Calculated properties

| Formula | Space group | System | Theory | Surface energy [J/m2] |
|---|---|---|---|---|
| ZnMoO4 | P-1 | (010) surface, ending in O over 2 O and Mo | r²SCAN | 0.53 |
| kagome FeSn (10-11) surface | - | a half-occupied layer of Fe termination above Sn | r²SCAN | 1.22 |
| Lu2WO6 | P2/c | (001) surface, ending in half a plane of Lu over 2 O | r²SCAN | 1.30 |
| NaGdSe2 | R-3m | (0001) surface, ending in half a plane of Na over Se | r²SCAN+rVV10 | 0.59 |
| C1 Dy1 Ru2 Si1 (100) surface | Cmcm, No. 63 | C1 Dy1 Ru2 Si1 termination above C1 Dy1 Ru2 Si1 | r²SCAN | 2.30 |
| SrPt5 | P6/mmm | (10-10) surface, ending in half a plane of SrPt over Pt | r²SCAN | 1.66 |
| ThGeO4 | I41/amd | (101) surface, ending in Th over 2 O | r²SCAN | 1.30 |
| YAg2 | I4/mmm | (110) surface, ending in YAg2 over YAg2 | r²SCAN | 1.04 |
| LuNiO3 perovskite (111) surface | P2_1/c, No. 14 | 3 O termination above O | r²SCAN | 1.56 |
| V4 Zn5 (100) surface | I4/mmm, No. 139 | 2 Zn termination above V | r²SCAN | 1.79 |
| Ga4Sb3As | I-42m | (101) surface, ending in half a plane of As over Ga | r²SCAN+rVV10 | 0.92 |
| F2 La2 O1 Se1 (10-17) surface | R-3m, No. 166 | F termination above O | r²SCAN | 0.64 |
| Bi1 In1 S2 (001) surface | C2/m, No. 12 | a half-occupied layer of In termination above S | r²SCAN+rVV10 | 0.58 |
| Ca1 In4 Rh1 (101) surface | Pmma, No. 51 | a half-occupied layer of In termination above Ca | r²SCAN | 0.89 |
| Hf1 Mn1 O3 (0001) surface | R-3, No. 148 | Mn termination above 3 O | r²SCAN+U | 0.78 |
| MnSi2 | P4/mmm | (100) surface, ending in half a plane of Si over Mn | r²SCAN | 1.90 |
| KNiGa2(PO4)3·2H2O (20-1) surface | C2/c, No. 15 | O termination above O, O and O | r²SCAN+U | 0.51 |
| O5 Sc2 Se1 (21-1) surface | P2_1/c, No. 14 | OSe (out of Sc2OSe) termination above O, a half-occupied layer of O, a half-occupied layer of O, O, 2 O, O, 2 Sc (out of Sc2OSe) and Sc2OSe | r²SCAN | 0.78 |
| Ba1 Zn5 (001) surface | Cmcm, No. 63 | a half-occupied layer of Zn termination above BaZn3 | r²SCAN | 0.96 |
| Tutton's salt K2Fe(SO4)2·6H2O (10-2) surface | - | a half-occupied layer of H termination above a half-occupied layer of H and H | r²SCAN+U | 0.26 |
| Ba3Al2As4 | Pnma | (001) surface, ending in As over 2 Al | r²SCAN+rVV10 | 0.83 |
| beta-SrGe(PO4)2 (100) surface | - | O termination above O and P | r²SCAN | 1.03 |
| Rh (110) surface | - | a half-occupied layer of Rh termination above Rh | r²SCAN | 2.71 |
| O6 Sb2 W1 (100) surface | P-1, No. 2 | Sb termination above O and O | r²SCAN | 0.44 |